Simulation summary

Task: estimate the DD-RSH-CAM result for titanium in an interstitial position in GaAl7N8 (space group Cm) (ordered alloy) (remark: a lower state may be missing; this method missed its lab check on levels).
Answer: zero-phonon line for electron capture in charge state +3 3.45 eV, reorganization energy for electron capture by the q = +3 defect 1.12 eV, peak photon energy emitted if electron capture by the +3 charge state is radiative 2.33 eV and emission FWHM at 300 K for electron capture in charge state +3 0.73 eV

Q: What does a collision-limit estimate on CCSD(T)//PBE0-D3(BJ) give for the gas-phase reaction ZnMe(CH2SiMe3) → ZnMe + CH2SiMe3 (remark: not checked against measurements)?
A: The log10 of an upper bound on the high-pressure rate constant in s⁻¹ at 200 °C is -17.3, the log10 of an upper bound on the high-pressure rate constant in s⁻¹ at 300 °C is -10.9 and the log10 of an upper bound on the high-pressure rate constant in s⁻¹ at 400 °C is -6.5.

Task: estimate the a collision-limit estimate on r2SCAN-D4//PBE0-D3(BJ) result for the gas-phase reaction NH2Cl → NH2 + Cl (remark: not checked against measurements).
Answer: log10 of an upper bound on the high-pressure rate constant in s⁻¹ at 200 °C -10.5, log10 of an upper bound on the high-pressure rate constant in s⁻¹ at 300 °C -5.8 and log10 of an upper bound on the high-pressure rate constant in s⁻¹ at 400 °C -2.5

Task: estimate the PBEsol ΔSCF on HSE06 geometries result for a Hf atom (bonded to 8 O at 2.10 to 2.38 Å; 5.0 Å into the amorphous HfO2 from the interface) in a stack of HfO2 on Ge(001) (remark: atoms' shifts narrowly missed their lab check; one small model of the interface; the frozen core made Hf's shifts 21% too large in test molecules).
Answer: Hf 4f core-level shift with respect to the mean binding energy in the a-HfO2 interior 0.34 eV, Hf 4f XPS shift (initial-state part, referenced to the average peak position inside the amorphous HfO2 film) 0.42 eV and electronic relaxation contribution to the Hf 4f BE shift from the average over interior hafnium atoms of the amorphous HfO2 -0.08 eV